Calculated properties

## amorphous InGaZnO4 of low density (5.24 g/cm³), O atom (neighbours Zn at 2.05 Å (which has 4 O), Zn at 2.07 Å (3 O), In at 2.11 Å (5 O), In at 2.18 Å (6 O); 2.71 Å from the defect) at an O vacancy holding two H (charge +1; as two H on metals; the missing O was bonded to 2 Ga and 2 Zn; nearest metals Ga at 1.8 Å, Zn at 2.1 Å, Ga at 2.7 Å, Zn at 3.0 Å and Zn at 3.6 Å)
LAK on r²SCAN geometries results
remark: a learned potential made the glass; the structure isn't a minimum in HSE06; this form is never the stable one in HSE06
atomic s spin population ρs in the PAW sphere: 0.002 electrons
p contribution to the atom's net spin in its projector augmented-wave (PAW) sphere: 0.061 electrons